formula & symmetry & method & Re(ε) at 633 nm & imaginary relative permittivity (2nk) at 633 nm \\
\hline
NiCu₃ & I4/mmm, No. 139 & DFT (r2SCAN) & -9.9 & 18 \\
Co₂Pd₆Cu & P-6m2, No. 187 & DFT (r2SCAN) & -11 & 21 \\
Ag3Au2Bi2 & C2/m & DFT (r2SCAN) & -12 & 24 \\
Cu₂AlGeTe₄ & I-42m, No. 121 & r2SCAN+rVV10 & 7.2 & 5.4 \\
Hf₆ZnIn & P4/mmm, No. 123 & DFT (r2SCAN) & -6.1 & 27 \\
Y₃Cu₄Sn₂Si₂ & Immm, No. 71 & DFT (r2SCAN) & 3.7 & 21 \\
MnZn2Ga & P4/mmm & DFT (r2SCAN) & -6.0 & 18 \\
CaAg3Au & I4mm & DFT (r2SCAN) & -11 & 14 \\
Au₃In₂Sb & Cmcm, No. 63 & DFT (r2SCAN) & -22 & 21 \\
WCo₃ & I4/mmm, No. 139 & DFT (r2SCAN) & 8.7 & 32 \\
ScPtIn₄ & Cmcm, No. 63 & DFT (r2SCAN) & -2.6 & 33 \\
Sr₂PtGa₇ & P-4m2, No. 115 & DFT (r2SCAN) & -0.29 & 29 \\
Nb₂RhPd & P4/mmm, No. 123 & DFT (r2SCAN) & -11 & 30 \\
LaAg₂Al & Pnma, No. 62 & DFT (r2SCAN) & -5.2 & 20 \\
NaCu3V4O12 & Im-3 & DFT (r2SCAN) & 4.8 & 8.0 \\
CaCu₈Zn₃ & P3m1, No. 156 & DFT (r2SCAN) & -14 & 11 \\
BaZnAs & C2/m, No. 12 & r2SCAN+rVV10 & 12 & 7.2 \\
Ba4MgAu3 & Pmm2 & DFT (r2SCAN) & -5.8 & 6.9 \\
AuGaAl & P4/nmm, No. 129 & DFT (r2SCAN) & -5.6 & 9.9 \\
Nb₅Rh₄Zn & P4/mmm, No. 123 & DFT (r2SCAN) & 1.7 & 32 \\
Pd₂BiTe & Pbcm, No. 57 & DFT (r2SCAN) & -14 & 14 \\
FePdAl₂ & P4/mmm, No. 123 & DFT (r2SCAN) & 6.1 & 20 \\
YNiSn₃ & I4mm, No. 107 & DFT (r2SCAN) & -8.4 & 31 \\
LaGaSb₂ & C222₁, No. 20 & r2SCAN+rVV10 & 8.9 & 16 \\
Ba4Mg3Zn & P4/mmm & DFT (r2SCAN) & -2.1 & 13 \\
YMg₂Cu₂ & P2₁/m, No. 11 & DFT (r2SCAN) & -8.9 & 17 \\
Fe₆CoRu & R-3m, No. 166 & DFT (r2SCAN) & -4.9 & 24 \\
Ti₅Ir₆Zn & Immm, No. 71 & DFT (r2SCAN) & 11 & 31 \\
SrHfCu10 & Pmmm & DFT (r2SCAN) & -8.4 & 11 \\
CaY5Al4 & P4/mmm & DFT (r2SCAN) & -3.9 & 23 \\
Sc₈P₃NS₃ & R-3m, No. 166 & DFT (r2SCAN) & 2.1 & 5.0 \\
In₇Sb & Fm-3m, No. 225 & DFT (r2SCAN) & -40 & 24 \\